Crystal	Symmetry	System	Method	Result
Rb₂CdF₂I₂	I4/mmm	(001) plane strained biaxially by -1.5%	rev-vdW-DF2	strain energy per atom 2.720 meV/atom; average in-plane stress (tensile positive) -1.050 GPa
rhombohedral Sb2Te3	R-3m	+1.2% shear strain between [11-20] and [0001]	DFT (LDA)	strain energy per atom 0.593 meV/atom; shear stress σ_s 0.500 GPa
CdZn3SeTe3	Amm2	+0.5% biaxial strain in the (010) plane	PET-OMAD-S (machine-learned potential)	strain energy per atom 0.357 meV/atom; average in-plane stress (tensile positive) 0.421 GPa
Fe₄HfSi₃	P4/mmm	(001)-plane biaxial strain: -3%, cell clamped out of plane	DFT-HSE06	strain energy per atom 43.20 meV/atom; average in-plane stress (tensile positive) -22.08 GPa
Al₂Se₅	I4/m	+1% [100] uniaxial strain	DFT-r2SCAN	strain energy per atom 0.378 meV/atom; uniaxial stress (tension positive) 0.473 GPa
AlSnTe₃	P3̄1m	(0001) plane strained biaxially by +1%	DFT (LDA)	strain energy per atom 1.908 meV/atom; average in-plane stress (tensile positive) 1.049 GPa
Mg₂AlGa₃O₈	R3̄m	[112̄0]–[11̄00] shear strain: +1.5%	PET-MAD-S 1.6 (machine-learned potential)	strain energy per atom 0.704 meV/atom; shear stress σ_s 1.475 GPa
InAl₃P₃Sb	Pmm2	(001) plane strained biaxially by -1.5%	DFT-r2SCAN	strain energy per atom 3.898 meV/atom; average in-plane stress (tensile positive) -1.774 GPa